Computed values

- Al6PAs3Sb2 (P1, no. 1), tellurium-on-arsenic substitution (site 3 of 3), 1 in 9: PBEsol (remark: doubtful: it includes the strain energy of another functional's geometry) substitutional energy 0.90 eV
- pyrite-type SiAs2 (Pa-3), Te substituting for As, 1 in 16: r2SCAN (remark: doubtful: it includes the strain energy of another functional's geometry) substitutional energy 0.80 eV
- InAlPSb (P1), Fe substituting for Al (site 3 of 3), 1 in 6: optB88-vdW (remark: doubtful) substitutional energy 2.10 eV
- InScZnO4 (R3m, no. 160), tin-on-indium substitution, 1 in 4: PBEsol (remark: doubtful) substitutional energy 0.80 eV
- Mg2CdZnS4 (R3m), P substituting for S (next to 1 Mg and 3 Zn), 1 in 16: PBEsol substitutional energy 2.65 eV
- SnSi3C4 (P-43m), B substituting for C, 1 in 16: TPSS (remark: doubtful: it includes the strain energy of another functional's geometry) substitutional energy 1.57 eV
- TaSSe, Cl substituting for S in a sheet, 1 in 12: r2SCAN+rVV10+SOC (remark: doubtful: it includes the strain energy of another functional's geometry) substitutional energy -0.69 eV
- GaAlP2 (R3m), In substituting for Al, 1 in 7: PBEsol+D3 (remark: doubtful: it includes the strain energy of another functional's geometry) substitutional energy 0.48 eV
- ordered Sn0.25Si0.25Ge0.5 (P-4m2, no. 115), carbon-on-germanium substitution, 1 in 16: SevenNet-0 (machine-learned potential) substitutional energy 1.95 eV
- ordered Ga0.75Al0.25As (Amm2, no. 38), phosphorus-on-arsenic substitution (next to 4 Ga), 1 in 16: PBE substitutional energy -0.10 eV
- ordered Ga0.5Al0.5As (P3m1, no. 156), mercury-on-gallium substitution (site 3 of 3), 1 in 9: r2SCAN (remark: doubtful: it includes the strain energy of another functional's geometry) substitutional energy 1.79 eV
- Mo3Al2C (P4132), N substituting for C, 1 in 4: PBEsol substitutional energy -0.90 eV